{"compound": "Cu1 Ga5 Zr2", "space_group": "I4/mmm", "method": "r2SCAN", "energy of formation [eV per atom]": -0.51}
{"compound": "B4 Ba1 O7", "space_group": "P21212", "method": "r2SCAN", "energy of formation [eV per atom]": -2.79}
{"compound": "Mo2 Nb2 O11", "space_group": "Imm2", "method": "r²SCAN+rVV10", "energy of formation [eV per atom]": -2.45}
{"compound": "BaInGeH", "space_group": "P63mc", "method": "r²SCAN+rVV10", "energy of formation [eV per atom]": -0.56}